DFT results

According to transition-state theory on ωB97M-V//r²SCAN+rVV10, the etch step (*Si)2(*SiH)SiH + HCl(g) → (*Si)2(*SiH)SiCl + H2(g) (HCl replacing H) on Si(100)-(2×1) passivated with one H per dimer atom (two per dimer) (A = 1.18 nm² per surface cell) (remark: r2SCAN+rVV10 missed its lab check on barriers) has a log10 of the rate of crossing the barrier in s⁻¹ (from the gas at 1 Torr, per free site, 25 °C) of -16.7, a log10 of the rate of crossing the barrier in s⁻¹ (from the gas at 1 Torr, per free site, 250 °C) of -8.1, a log10 of the rate of crossing the barrier in s⁻¹ (from the gas at 1 Torr, per free site, 600 °C) of -3.3, a log10 of the rate constant of crossing the barrier in s⁻¹ (from the adsorbed state, 25 °C) of -10.3 and a log10 of the rate constant of crossing the barrier in s⁻¹ (from the adsorbed state, 250 °C) of -0.6.